{"formula": "potassium hexafluoroiridate(V) (KIrF6)", "sg": "#148", "xc": "the RPA on formation and cohesion (on r2SCAN's orbitals)", "random-phase-approximation (RPA) formation energy [eV/atom]": -1.90}
{"formula": "CoNiGa2", "sg": "#225", "xc": "the RPA on formation and cohesion (on r2SCAN's orbitals)", "remark": "from ferromagnetic hcp Co", "random-phase-approximation (RPA) formation energy [eV/atom]": -0.253}
{"formula": "Rb2P2S6", "sg": "#71", "xc": "the RPA on formation and cohesion (on r2SCAN's orbitals)", "random-phase-approximation (RPA) formation energy [eV/atom]": -0.81}
{"formula": "zirconium diarsenide (ZrAs2)", "sg": "#62", "xc": "the RPA on formation and cohesion (on r2SCAN's orbitals)", "remark": "from hcp Zr", "random-phase-approximation (RPA) formation energy [eV/atom]": -0.93}
{"formula": "CaCu2P2", "sg": "#139", "xc": "the RPA on formation and cohesion (on r2SCAN's orbitals)", "random-phase-approximation (RPA) formation energy [eV/atom]": -0.59, "E_coh (RPA) [eV/atom]": 3.54}
{"formula": "Al2CS", "sg": "I-42d", "xc": "the RPA on formation and cohesion (on r2SCAN's orbitals)", "random-phase-approximation (RPA) formation energy [eV/atom]": -0.82, "E_coh (RPA) [eV/atom]": 4.89}
{"formula": "zirconium nitride fluoride (ZrNF)", "sg": "#14", "xc": "the RPA on formation and cohesion (on r2SCAN's orbitals)", "remark": "from hcp Zr", "random-phase-approximation (RPA) formation energy [eV/atom]": -2.65}
{"formula": "Y2ZrN3", "sg": "P-3m1", "xc": "the RPA on formation and cohesion (on r2SCAN's orbitals)", "remark": "from hcp Zr", "random-phase-approximation (RPA) formation energy [eV/atom]": -1.90}
{"formula": "LaMg2H7", "sg": "#92", "xc": "the RPA on formation and cohesion (on r2SCAN's orbitals)", "random-phase-approximation (RPA) formation energy [eV/atom]": -0.40}
{"formula": "IrSn2", "sg": "#225", "xc": "the RPA on formation and cohesion (on r2SCAN's orbitals)", "remark": "from white Sn", "random-phase-approximation (RPA) formation energy [eV/atom]": -0.358}
{"formula": "Nb4AlC2", "sg": "P63/mmc", "xc": "the RPA on formation and cohesion (on r2SCAN's orbitals)", "random-phase-approximation (RPA) formation energy [eV/atom]": -0.55, "E_coh (RPA) [eV/atom]": 7.01}
{"formula": "marcasite-type FeP2", "sg": "Pnnm", "xc": "the RPA on formation and cohesion (on r2SCAN's orbitals)", "random-phase-approximation (RPA) formation energy [eV/atom]": -0.50, "E_coh (RPA) [eV/atom]": 4.14, "experiment": "formation enthalpy = -46 kcal/mol (298 K)"}